IrRhPt10 (space group C2/m), +4.5% biaxial strain in the (001) plane by r²SCAN (remark: doubtful) => energy relative to the unstrained structure 40.76 meV/atom
hafnium zirconium sulfide (Hf₂ZrS₆) (space group Cm, monoclinic), +2% [100] uniaxial strain by r²SCAN => energy relative to the unstrained structure 2.659 meV/atom, uniaxial stress (tension positive) 1.900 GPa